Calculated properties

r²SCAN+D3(BJ) run on orthorhombic BTe in Fmm2 finished: volume = 21 A^3/atom